Task: estimate the r2SCAN result for In6AuNi2Pd [Pm].
Answer: ΔEf -0.28 eV per atom

Q: What does r2SCAN give for Co incorporated on the Ni sublattice in NiPd7 [Fm-3m] (1/4 substitution) (remark: doubtful)?
A: The cell spin magnetic moment is 14.8 μ_B.

Task: estimate the HSE03 result for Mn2SrGe2 [Fmmm].
Answer: theoretical VBM–CBM gap 0.00 eV

Task: estimate the HSE06 result for Ti2TaSi4Ge2 [C2].
Answer: ΔEf -0.50 eV per atom

Q: What does DD-r2SCANH give for B8C4SeS3 [C2]?
A: The median optical transition energy E_med is 8.298 eV.

Q: What does HSE06 give for Hf incorporated on the Zr sublattice (13-fold site) in RuZr5 [C2/m] (1/30 substitution)?
A: The substitution energy E_sub is -0.02 eV.

Task: estimate the PBEsol result for P incorporated on the Se sublattice (site 2 of 2) in ordered Mg0.5Zn0.5Se [Pmc21] (1/16 substitution).
Answer: substitution energy E_sub 2.45 eV

Task: estimate the PBEsol result for CuRh2Mo(100) [I4/mmm] (3.8 Å slab).
Answer: theoretical VBM–CBM gap 0.00 eV

Q: What does PBEsol give for the neutral Ru vacancy (next to 9 Al, 1 Ni and 4 Ru) in Al6AgNiRu2 [Amm2] (pure-element reservoirs, 30-atom supercell)?
A: The formation enthalpy is 2.04 eV.

Task: estimate the HSE06 result for a neutral S antisite on the Sn site in SnTiS4 [P2221] (24-atom supercell).
Answer: theoretical largest energy gap near the Fermi level 1.522 eV and theoretical E_LUMO − E_HOMO 1.522 eV

Q: What does MACE-MPA-0 (machine-learned potential) give for Zr2Ti3C2N3(100) [C2/m] (13.5 Å slab)?
A: The γ_surf is 3.36 J/m².

Q: What does HSE06 give for CuAgLa(001) [C2/m] (11.5 Å slab)?
A: The WF is 3.63 eV.